{"formula": "acid hydrolysis of the Si–N bond in the SiCN cluster model Si(NH2)3-N(CH3)SiH3 by aqueous H3O⁺", "case": "3 extra explicit H2O, [etchant] = 1 M, associative alternative to the lowest pathway found", "xc": "r2SCAN-D4/SMD//B3LYP-D4", "remark": "this method missed its lab check; ωB97M-V's Si-N barriers are far below those from measured etch rates", "maximum Gibbs energy rise from the reactants or any minimum to a later transition state at 25 °C [kJ/mol]": 57.2}
{"formula": "gas-phase reaction Ir(MeCp)(cod) → Ir(MeCp) + cod", "case": "cod: 1,5-cyclooctadiene", "xc": "ωB97M(2)//PBE0-D3(BJ)", "remark": "not checked against measurements", "bond dissociation enthalpy (BDE) at 298 K [kJ/mol]": 536.9}
{"formula": "gaseous Ir(acac)(CO)", "case": "name: (acetylacetonato)(carbonyl)iridium", "xc": "binary-encounter-Bethe (BEB) theory on Hartree-Fock orbitals with an ωB97M-V threshold", "remark": "not checked against measurements; Hartree-Fock's electronic state may differ from DFT's", "peak total electron-impact ionisation cross-section [Å²]": 22.5, "electron ionization (EI) cross-section peak energy [eV]": 82}
{"formula": "wz-GaN:Ca,Si with 8.33% Ca and 8.33% Si as percentages of all cation sites", "case": "(0001) film, εxx = εyy = -2%, single SQS cell (Ga40Ca4Si4N48), single ferroelectric domain", "xc": "PBEsol", "remark": "not checked against measurements", "e33 piezoelectric coefficient [C m⁻²]": 0.45, "e31 piezoelectric coefficient [C m⁻²]": -0.55, "e15 piezoelectric coefficient [C m⁻²]": -0.46, "e31,f [C m⁻²]": -0.69}
{"formula": "near-interface oxygen vacancy in a-Al2O3/a-InGaZnO4", "case": "5.1 Å into the amorphous Al2O3 from interface 2, total charge +2, reaction: H in the O vacancy + H on a nearby anion → the vacancy + H2", "xc": "r2SCAN + transition-state theory with a kT/h prefactor", "remark": "one path at one site in one model; not checked against measurements", "log10(kf/s⁻¹) with zero-point energy correction at 125 °C": 2.1, "log10(kf/s⁻¹) with zero-point energy correction at 400 °C": 6.8}
{"formula": "protonation of adsorbed acac by N2H4* to form Hacac* and NH2NH* on Rh(111)", "case": "Hacac: acetylacetone (enol), acac: acetylacetonate", "xc": "harmonic transition-state theory on rev-vdW-DF2", "remark": "this method missed its lab check on barriers; a lower minimum lies just before the saddle", "common logarithm of the rate constant of the forward reaction in s⁻¹ per site, at 200 °C and unit coverages": 10.4, "common logarithm of the rate constant of the forward reaction in s⁻¹ per site, at 300 °C and unit coverages": 10.7, "common logarithm of the rate constant of the forward reaction in s⁻¹ per site, at 400 °C and unit coverages": 10.9}
{"formula": "loss of one H atom from adsorbed CHCHCHCHCHCH2CHC to the surface, forming CHCHCHCHCHCHCHC* and H*, on Al-terminated CuAl2(001) (θ phase)", "xc": "r2SCAN+rVV10//rev-vdW-DF2", "remark": "not checked against measurements", "reaction energy relative to isolated adsorbed species, without coadsorbate interactions [eV]": 0.37}
{"formula": "silicon(IV) oxide", "case": "O recoil, alpha-quartz phase, 2 bonds to silicon, simulation cell of 180 atoms at 0 K, initial velocity roughly 3° from [000-1] and 45° from head-on to a bonded neighbour, Si atom 1.1 Å forward along that line and 1.2 Å off it, one run with recoil energy 20.6 eV", "xc": "r2SCAN", "remark": "not checked against measurements", "total formation energy of the relaxed residual defects [eV]": 9.14}
{"formula": "wz-GaN:Sr,Zr with 8.33% Sr and 8.33% Zr as percentages of all cation sites", "case": "unstressed, one Ga40Sr4Zr4N48 SQS, +P to −P along the lowest unconstrained path located, 48 f.u. switched", "xc": "r2SCAN+rVV10", "VTS per cation [Å^3]": 25.01, "c/a ratio in the transition-state geometry": 1.612, "calculated Eg (at the transition state) [eV]": 1.82}
{"formula": "isolated neutral Mg–Tl diatomic system", "case": "lowest-energy state found, classical scattering from the repulsive branch, as a function of c.m. collision energy", "xc": "scalar-relativistic PBE0", "remark": "not checked against measurements", "momentum transfer cross-section σmt at a collision energy of 100 eV [Å²]": 4.07, "momentum transfer cross-section σmt at a collision energy of 300 eV [Å²]": 2.48, "momentum transfer cross-section σmt at a collision energy of 1000 eV [Å²]": 1.26, "momentum transfer cross-section σmt at a collision energy of 3000 eV [Å²]": 0.630}
{"formula": "clean (0001) surface of ruthenium", "case": "reaction MoO2Cl2 → MoO2Cl* + Cl* at a full inhibitor layer of pyridine (bound by pyridine → pyridine*; 2.5 per nm²), less one molecule per cell,, 1.57 nm² supercell, gas pressure 10 Pa", "xc": "transition-state theory on optB88-vdW//r2SCAN+rVV10", "remark": "not checked against measurements; an upper limit; with estimated vibrations", "lg(r_net / s⁻¹) per site, competing pathways excluded, T = 250 °C": 4.2, "lg(r_net / s⁻¹) per site, competing pathways excluded, T = 400 °C": 4.2, "lg(r_net / s⁻¹) per site, competing pathways excluded, T = 550 °C": 4.1}
{"formula": "diamond cubic elemental silicon", "sg": "Fd-3m", "case": "N-vacancy complex (N_Si–Vac_Si), charge 0, spin 1/2, about Cs symmetry, nucleus: N with 3 Si at 1.83 Å, part of the defect, 4.41 Å from the atom with the most spin", "xc": "HSE06", "¹⁴N HFC principal value Aii (lowest in magnitude) [MHz]": 0.14, "principal component of A(¹⁴N) with the second-largest magnitude [MHz]": 0.17, "largest-magnitude principal value of the ¹⁴N hyperfine tensor [MHz]": 0.83, "core-polarization contribution to the ¹⁴N isotropic hyperfine coupling constant [MHz]": -0.19}
{"formula": "single W atom on suspended single-layer 1T-PtSe2 with one V_Se in the top face", "case": "saddle-point geometry for through-sheet diffusion", "xc": "r2SCAN+rVV10", "vertical displacement from the sheet midplane, upward positive [Å]": -1.92, "net atomic charge of W from Bader analysis [e]": 1.03, "Hirshfeld spin moment of W [μB]": 1.96, "total magnetization [μB]": 4, "shortest W-Se distance [Å]": 2.34, "shortest W-Pt distance [Å]": 2.81}
{"formula": "gaseous In(NHMe)3⁻", "case": "doublet, anion of: tris(methylamido)indium", "xc": "ωB97X-D3(BJ)", "distance from central In to ligand N [Å]": 2.129, "N–In–N interatomic angle [deg]": 106}
{"formula": "InGaZnO4", "sg": "P2/m", "case": "Mg on Zn's site next to a vacancy of O, with its cations ordered, on the O site with 3 In + 1 Zn neighbours at a mean 2.12 Å, net spin 0 μB at charge +2 and 1 μB at charge +1", "xc": "DD-r2SCAN", "remark": "one charge is never the lowest (negative U); the pair isn't bound at some charges", "(1+/2+) thermodynamic transition level above the valence band edge [eV]": 3.20, "(1+/2+) thermodynamic transition level below the conduction band edge [eV]": 0.89}
{"formula": "c-Si (Fd-3m) at a substitutional Sb doping level of 7.7×10²⁰ cm⁻³ (atomic fraction 1.56%)", "case": "regularly spaced neutral dopants, constrained to the pristine r2SCAN cell, no SO coupling", "xc": "r2SCAN", "remark": "not checked against measurements", "impurity scattering potential for electrons (rms matrix element times cell volume) at q = 0.58 Å⁻¹ and 0.04 eV from the conduction band edge [eV Å³]": 8}